Simulation summary

phosphosilicate glass with one P to eight Si (modelled as Si32P4O74), reaction P-O + H2S → P-SH + H-O of one molecule with one P-O bond, at one 1.59 Å bond picked for a low transition state and for a low product, with the attacked P bonded to 4 O, and the leaving O to 1 P and 1 Si at an angle of 136° to the bond, in the product by r²SCAN+rVV10 (remark: the glass is a bond-switching model) -> P–O distance (attacked atom to leaving atom) 3.08 Å, distance from the molecule-derived S to the attacked P site 2.06 Å, separation of the migrating hydrogen from the molecule-derived sulfur 4.48 Å, interatomic distance between the departing O and the migrating H 0.98 Å